Formula; Symmetry; Case; Functional; Remark; Result
α-Ti; P63/mmc; -; PBEsol; -; "near-Fermi-level density of states (DOS, window half-width ≈ 0.2 eV) 1.090 states/eV per atom; average vF 2.725 10⁵ m/s"
monoclinic InSe; -; 2D form, 4-layer-thick film; r2SCAN+D3(BJ); -; average electron effective mass 0.32 m_e
CaMg2Cl6; C2/m, no. 12; 2D form, 1-layer-thick film; PBE+D3(BJ); -; ionization energy 8.22 eV
Zn3Hg2MgO6 (100) surface; C2, no. 5; slab thickness = 10.1 Å; PBE; doubtful: it includes the strain energy of another functional's geometry; specific surface energy 0.58 J m⁻²
HfSiO4; F-43m, no. 216; substitutional B impurity at the Si site, 1/4 substitution; PBEsol; -; "total magnetization of the cell 1 μ_B; largest local magnetic moment (spin contribution) 0.123 μ_B"
Al3Ru2; I4/mmm, no. 139; neutral missing Al atom (next to 9 Al and 5 Ru), periodic cell with 45 atoms; LAK; -; near-Fermi-level density of states (DOS, window half-width ≈ 0.4 eV) 0.321 states/eV per atom
SnGe4Te5; R3m; -; rev-vdW-DF2; -; "lattice parameter along the a axis 4.263 Å; cell parameter along the c axis 54.33 Å"
Y2O3 (010) surface; Pccn, no. 56; slab thickness = 18.2 Å; PBE; -; ionization energy 3.88 eV